Computed values

r²SCAN+rVV10 gives F2 adsorbed on Cl-terminated Si(111), with one Cl on each top Si atom (molecular adsorption, coverage 0.87 nm⁻²) (remark: at best metastable, as a reacted form is lower in r2SCAN+rVV10) a shortest nonbonded F···Cl distance between adsorbate F and surface Cl of 2.82 Å and a largest change in F-F bond length on adsorption of 0.010 Å.